Crystal	Theory	Remark	Standard deviation of the transition level ε(0/-2) over void-adjacent sites [eV]	Standard deviation of the transition level ε(0/-1) over void-adjacent sites [eV]	Standard deviation of the transition level ε(-1/-2) over void-adjacent sites [eV]
molecular O₂ trapped interstitially in an amorphous In/Ga/Zn oxide, In:Ga:Zn = 1:4:1	HISS	a learned potential made the glass; not checked against measurements, and a related check on crystals missed	0.28	0.39	0.35